Computed values

With rev-vdW-DF2, we obtain for SiH2I2* on Si-terminated PtSi(011) (b < a < c) at a preadsorbed I coverage of 6.3 nm⁻² (1.58 nm² cell) (remark: the surface itself rearranges) an I-Si bond length of the adsorbed species of 2.46 angstrom and a longest Si–H bond in the adsorbed species of 1.49 angstrom.